Calculations on hexagonal rubidium zinc fluoride with DFT (r2SCAN) yield a hole mass (in the ab plane) of 5.3 m_e and a hole mass (along c) of 9.1 m_e. Calculations on monoclinic CsUO3F (P21/m) with DFT (r2SCAN) yield a hole mass (along b) of 3.2 m_e and a hole mass (along a) of 6.4 m_e. Calculations on monoclinic K3Ho2ErSe6 (C2/m) with r2SCAN+rVV10 yield a hole mass (along a) of 0.49 m_e, a hole mass (along b) of 0.49 m_e and a hole mass (normal to the ab plane) of 3.0 m_e. Calculations on monoclinic RbCo(SO4)2 (C2/m) with r2SCAN+U yield a hole mass (at 3° from a) of 3.9 m_e, a hole mass (along b) of 5.0 m_e and a hole mass (at 3° from the normal to the ab plane) of 44 m_e. With r2SCAN+rVV10, we obtain for orthorhombic GeO (germanium monoxide) (Pca21) a hole mass (along b) of 0.55 m_e, a hole mass (along c) of 1.3 m_e and a hole mass (along a) of 2.0 m_e. With r2SCAN+rVV10, we obtain for triclinic C4H16N2O10 (P-1) a hole mass (along a) of 13 m_e. Calculations on monoclinic CaSn(AsO4)2 (C2/m) with DFT (r2SCAN) yield a hole mass (along b) of 1.4 m_e, a hole mass (at 14° from [10−1]) of 3.1 m_e and a hole mass (at 7° from [101]) of 31 m_e. With r2SCAN+rVV10, we obtain for RbGdSeS (R3m) a hole mass (in the ab plane) of 0.66 m_e and a hole mass (along c) of 4.5 m_e.